With rev-vdW-DF2, we obtain for monoclinic AlSe [C2/m] a ΔE relative to R3m of 53.92 meV per atom.
With TM, we obtain for CdZnTe2 [P3m1] (remark: doubtful: the cell isn't fully relaxed) a ΔE relative to R3m of 2.73 meV per atom.